DFT results

Task: estimate the HSE06 (partly with r2SCAN force constants) + T-matrix and Boltzmann transport result for a tungsten dopant on an indium site in AsIn (defect charge +1, spin moment 2 μ_B, concentration 1·10²⁰ cm⁻³, neglecting scattering by free electrons and holes) (remark: the same calculation in r2SCAN missed its lab check on dopants that give free carriers; the defect's scattering is probably a little low; leaves out scattering by the defect's spin or reorientation).
Answer: lattice thermal conductivity at 200 K 29.1 W/(m K), lattice thermal conductivity at 400 K 15.1 W/(m K) and lattice thermal conductivity at 600 K 9.84 W/(m K)

Task: estimate the HSE06 (partly with r2SCAN force constants) + T-matrix and Boltzmann transport result for S on C's site in 3C-SiC (F-43m) (charge +1, 1 unpaired electron, no free-carrier scattering, 1e20 defects/cm³) (remark: the same calculation in r2SCAN missed its lab check on dopants that give free carriers; the defect's scattering is probably a little low; leaves out scattering by the defect's spin or reorientation; may not be converged in the phonon mesh).
Answer: lattice thermal conductivity at 200 K 504 W/(m K), lattice thermal conductivity at 400 K 234 W/(m K) and lattice thermal conductivity at 600 K 158 W/(m K)

Task: estimate the PBEsol (partly with r2SCAN force constants) + T-matrix and Boltzmann transport result for a boron dopant on an oxygen site in wurtzite BeO (direction-averaged, q = -3, n_def = 1e20 cm⁻³, carrier-phonon scattering not included) (remark: the same calculation in r2SCAN missed its lab check on dopants that give free carriers; the defect's scattering is probably a little low).
Answer: lattice thermal conductivity at 200 K 226 W/(m K), lattice thermal conductivity at 400 K 114 W/(m K) and lattice thermal conductivity at 600 K 83.9 W/(m K)

Task: estimate the PBEsol (partly with r2SCAN force constants) + T-matrix and Boltzmann transport result for a selenium dopant on an oxygen site in β-Ga₂O₃ (O site of threefold coordination with two octahedrally coordinated Ga neighbors, +2 charge state, Se displaced off the site, without free-carrier scattering, defect density 1×10^20 cm^-3, orientation-averaged) (remark: the same calculation in r2SCAN missed its lab check on dopants that give free carriers; the defect's scattering is probably a little low).
Answer: lattice thermal conductivity at 200 K 16.8 W/(m K), lattice thermal conductivity at 400 K 9.27 W/(m K) and lattice thermal conductivity at 600 K 6.54 W/(m K)

Task: estimate the r2SCAN + T-matrix and Boltzmann transport result for interstitial F in C (Fd-3m) (charge -1, no free-carrier scattering, 1e20 defects/cm³) (remark: this method missed its lab check on dopants that give free carriers; may not be converged in the phonon mesh; rough, as an atom is too loosely held to be harmonic).
Answer: lattice thermal conductivity at 200 K 1500 W/(m K), lattice thermal conductivity at 400 K 666 W/(m K) and lattice thermal conductivity at 600 K 501 W/(m K)

Task: estimate the r2SCAN + T-matrix and Boltzmann transport result for Cu on Hf's site in monoclinic HfO2 (P21/c) (charge -2, 1 unpaired electron, Cu relaxed off the site, no free-carrier scattering, 1e20 defects/cm³, averaged over directions) (remark: this method missed its lab check on dopants that give free carriers; the defect's scattering is probably a little low; leaves out scattering by the defect's spin or reorientation; the host's anharmonic force constants fit less well than usual).
Answer: lattice thermal conductivity at 200 K 14.8 W/(m K), lattice thermal conductivity at 400 K 8.01 W/(m K) and lattice thermal conductivity at 600 K 5.68 W/(m K)

Task: estimate the PBEsol (partly with r2SCAN force constants) + T-matrix and Boltzmann transport result for a nitrogen dopant on an oxygen site in OZn (charge state 0, 1 unpaired electron, defect density 1e20 cm⁻³, isotropic average) (remark: the same calculation in r2SCAN missed its lab check; leaves out scattering by the defect's spin or reorientation; the change in the bonds probably reaches beyond the atoms calculated; sensitive to a small gap between the defect's levels).
Answer: lattice thermal conductivity at 200 K 67.0 W/(m K), lattice thermal conductivity at 400 K 29.5 W/(m K) and lattice thermal conductivity at 600 K 17.9 W/(m K)

Q: What does HSE06 (partly with r2SCAN force constants) + T-matrix and Boltzmann transport give for a phosphorus dopant on a tellurium site in TeZn (charge state -1, free-carrier scattering neglected, defect concentration 1 × 10²⁰ cm⁻³) (remark: the same calculation in r2SCAN missed its lab check on dopants that give free carriers; the defect's scattering is probably a little low)?
A: The lattice thermal conductivity at 200 K is 20.7 W/(m K), the lattice thermal conductivity at 400 K is 10.5 W/(m K) and the lattice thermal conductivity at 600 K is 6.66 W/(m K).

Task: estimate the r2SCAN + T-matrix and Boltzmann transport result for a vanadium dopant on an aluminum site in alpha-Al₂O₃ (neutral defect with 2 unpaired electrons, concentration 1 × 10²⁰ cm⁻³, directionally averaged) (remark: this method missed its lab check; leaves out scattering by the defect's spin or reorientation).
Answer: lattice thermal conductivity at 200 K 65.8 W/(m K), lattice thermal conductivity at 400 K 25.3 W/(m K) and lattice thermal conductivity at 600 K 16.4 W/(m K)

Q: What does r2SCAN + T-matrix and Boltzmann transport give for the zinc monovacancy (V_Zn) in SeZn (charge state -2, free-carrier scattering neglected, defect concentration 1 × 10²⁰ cm⁻³) (remark: this method missed its lab check on dopants that give free carriers; the defect's scattering is probably a little low; a lower structure may have been missed; this charge state may not be the stable one)?
A: The lattice thermal conductivity at 200 K is 15.6 W/(m K), the lattice thermal conductivity at 400 K is 8.81 W/(m K) and the lattice thermal conductivity at 600 K is 6.04 W/(m K).

Task: estimate the HSE06 (partly with r2SCAN force constants) + T-matrix and Boltzmann transport result for a ruthenium interstitial in Si (defect conc. 1E20/cm³, zero charge, 2 unpaired e⁻) (remark: the same calculation in r2SCAN missed its lab check; leaves out scattering by the defect's spin or reorientation; from a small supercell, whose images affect the defect strongly).
Answer: lattice thermal conductivity at 200 K 102 W/(m K), lattice thermal conductivity at 400 K 58.2 W/(m K) and lattice thermal conductivity at 600 K 41.9 W/(m K)